Computed values

Zn4SeS3 (P-43m), C on Se's site, an ordered alloy by DFT (r2SCAN) → distance from the C atom to its nearest neighbour, S (charge +4) 1.68 Å, displacement of the C atom from the lattice site (charge +4) 2.39 Å, distance from the C atom to its nearest neighbour, S (charge +3) 1.77 Å, displacement of the C atom from the lattice site (charge +3) 2.32 Å, distance from the C atom to its nearest neighbour, S (charge +2) 1.71 Å, displacement of the C atom from the lattice site (charge +2) 1.22 Å